Computed values

Crystal, Space group, Functional, Remark, Alloy formation enthalpy from the Cm parent compounds Ge2Sb2Te5 and Ge2Bi2Te5 [meV/atom]
Ge4Bi3SbTe10, Pm, PBE0, doubtful: it includes the strain energy of another functional's geometry, -1.352
Bi1 Ge2 Sb1 Te5, Cm, optB88-vdW, doubtful: it includes the strain energy of another functional's geometry, 2.225